Simulation summary

Within DFT-r2SCAN, Cs4Mg2CoMn(CN)12 in P4/mmm is found to have a net magnetization of 0.00 μB per atom.

Within DFT-r2SCAN, hexagonal TlOsO3 in No. 194 is found to have an E_form of -0.98 eV/atom.

Within DFT-r2SCAN, the (20-21) face of hexagonal FeNi3 in No. 194 is found to have a surface energy σ of 2.48 J m-2.

Within r²SCAN+U, tetragonal BaCu2(BO3)2 in No. 121 is found to have a net magnetization of 0.00 μB per atom.